PdPt5Ge3 in Amm2, at 4 GPa by GGA-PBE → calculated band gap 0.00 eV